Comparing methods with experiment: density

### CsHoCdTe3 (Cmcm)
| source | value | notes |
|---|---|---|
| r2SCAN+rVV10 | 6 g/cm³ | calculated |
| GGA-PBE | 5.64 g/cm³ | calculated |
| r²SCAN | 5.77 g/cm³ | calculated |
| measured | 5.977 g/cm³ | orthorhombic, calculated from X-ray cell |

### LaB4 (P4/mbm)
| source | value | notes |
|---|---|---|
| GGA-PBE | 5.41 g/cm³ | calculated |
| r²SCAN | 5.39 g/cm³ | calculated |
| measured | 5.44 g/cm³ | UB4 type, X-ray density |

### TlErS2 (R-3m)
| source | value | notes |
|---|---|---|
| r2SCAN+rVV10 | 7.19 g/cm³ | calculated |
| r²SCAN | 7.06 g/cm³ | calculated |
| GGA-PBEsol | 7.379 g/cm³ | calculated |
| GGA-PBE | 6.94 g/cm³ | calculated |
| measured | 6.9 g/cm³ | alpha-NaFeO2 type |

### Pb2V2O7 (P21/c)
| source | value | notes |
|---|---|---|
| r²SCAN | 6.32 g/cm³ | calculated |
| r2SCAN+U | 6.32 g/cm³ | calculated |
| r2SCAN+U+rVV10 | 6.49 g/cm³ | calculated |
| r2SCAN+rVV10 | 6.5 g/cm³ | calculated |
| measured | 6.31 g/cm³ | chervetite, measured specific gravity |
| measured | 6.38 g/cm³ | chervetite, calculated from X-ray cell |
| measured | 6.49 g/cm³ | chervetite |

### LiScMo3O8 (P3m1)
| source | value | notes |
|---|---|---|
| r2SCAN+U | 5.52 g/cm³ | calculated |
| r²SCAN | 5.53 g/cm³ | calculated |
| measured | 5.51 g/cm³ | powder |

### quartz-type BPO4 (P3121)
| source | value | notes |
|---|---|---|
| GGA-PBEsol | 3.022 g/cm³ | calculated |
| r2SCAN+rVV10 | 3.11 g/cm³ | calculated |
| DFT-LDA | 3.127 g/cm³ | calculated |
| GGA-PBE | 2.927 g/cm³ | calculated |
| HSE | 3.01 g/cm³ | calculated |
| measured | 3.05 g/cm³ | quartz type, sink-float |

### glauberite (Na2Ca(SO4)2)
| source | value | notes |
|---|---|---|
| r²SCAN | 2.82 g/cm³ | calculated |
| r2SCAN0 | 2.85 g/cm³ | calculated |
| measured | 2.8 g/cm³ | glauberite, specific gravity |
| measured | 2.81 g/cm³ | glauberite, specific gravity |
| measured | 2.77 g/cm³ | glauberite |

### Mg(ClO4)2 (P21/c)
| source | value | notes |
|---|---|---|
| r2SCAN+rVV10 | 2.7 g/cm³ | calculated |
| r²SCAN | 2.62 g/cm³ | calculated |
| measured | 2.6 g/cm³ | given as specific gravity |

### K2S3O6 (Pnma)
| source | value | notes |
|---|---|---|
| r²SCAN | 2.33 g/cm³ | calculated |
| measured | 2.304 g/cm³ | orthorhombic |
| measured | 2.32 g/cm³ | K5_1 type |

### K2UF6 (P-62m)
| source | value | notes |
|---|---|---|
| r2SCAN+U | 5.18 g/cm³ | calculated |
| GGA-PBEsol | 5.228 g/cm³ | calculated |
| r2SCAN+rVV10 | 5.3 g/cm³ | calculated |
| r²SCAN | 5.19 g/cm³ | calculated |
| measured | 5.123 g/cm³ | β1, single crystal, calculated from X-ray cell, X-ray diffraction |
| measured | 5.1 g/cm³ | β1, hexagonal, X-ray diffraction |

### Na3AlP2 (Ibam)
| source | value | notes |
|---|---|---|
| GGA-PBE | 1.91 g/cm³ | calculated |
| HSE | 1.95 g/cm³ | calculated |
| r²SCAN | 1.96 g/cm³ | calculated |
| HSEsol | 1.99 g/cm³ | calculated |
| GGA-PBEsol | 1.963 g/cm³ | calculated |
| measured | 1.94 g/cm³ | orthorhombic, calculated from X-ray cell |

### WCl6 (R-3)
| source | value | notes |
|---|---|---|
| r2SCAN+D4 | 3.62 g/cm³ | calculated |
| HSE06+D3 | 3.319 g/cm³ | calculated |
| r2SCAN+rVV10 | 3.74 g/cm³ | calculated |
| r²SCAN | 3.41 g/cm³ | calculated |
| measured | 3.52 g/cm³ | 288 to 298 K |
| measured | 3.5 g/cm³ | 298 K |